DFT results

Crystal, Symmetry, Case, lab value, Method, Remark, Result
Mo2 S6 W1, "P3m1, No. 156", +1% [11-20] uniaxial strain, -, DFT-PBEsol, -, "calculated direct gap Eg,dir 1.536 eV"
Co3 Ir4 Ru1, "P2, No. 3", -, -, DFT-PBEsol, -, D(E) averaged from about 0.2 eV below to about 0.2 eV above EF 1.277 states/eV per atom; spin polarisation near the Fermi level 4.81 %; largest atomic spin magnetic moment 1.193 μ_B
Al1 C1 In1 Zr1, "P-6m2, No. 187", -, -, DFT (LDA), -, D(E) averaged from about 0.2 eV below to about 0.2 eV above EF 0.527 states/eV per atom
OsAl2, I4/mmm, -, -, HSE06+D3(BJ)+SOC, -, "calculated direct gap Eg,dir 1.949 eV"
Cu1 F6 Fe3 O2, "P2_1/c, No. 14", -, -, PBE+U, -, largest atomic spin magnetic moment 4.310 μ_B
F1 H3 Mg1 Zn1, "Amm2, No. 38", -, -, DFT-PBEsol, -, V/N 10 Å³/atom
Al2 Cu1, "P4/mmm, No. 123", -, "Al2 Cu1 (θ, I4/mcm): density 4.27 g/cm³", DFT-PBEsol, -, density 4.100 g/cm³; average nearest-neighbor distance 2.491 Å; lattice constant a 4.087 Å; unit cell dimension c 2.849 Å; shortest interatomic distance involving Cu 2.491 Å
Ca1 La2 O6 Zr1, "P2_1/c, No. 14", -, -, DFT-PBEsol, doubtful, orientationally averaged effective hole mass (harmonic average) 2.235 m_e
Co1 Mg2 O7 Si2, "P-42_1m, No. 113", -, -, PBE+U, -, total magnetic moment per atom 0.0 μB per atom
GaS, -, "sheet, +3% biaxial strain in its plane", -, rev-vdW-DF2, doubtful: the cell isn't fully relaxed, CBM depth below vacuum 4.5 eV
Co1 Ge1 Si2 Sr2, "Fmmm, No. 69", -, -, DFT-PBE, -, total magnetic moment per atom 0.0 μB per atom
Ca2 Sb1 Sn1, "Amm2, No. 38", -, -, DFT (LDA), -, bulk modulus B 44 GPa